Calculated properties

| compound | symmetry | theory | computed band gap [eV] |
|---|---|---|---|
| Ca8Zn7SnO16 | Cm | DD-r2SCANH with spin-orbit coupling | 2.9 |
| Cu8Sn3MoS12 | P1 | B3LYP | 1.3 |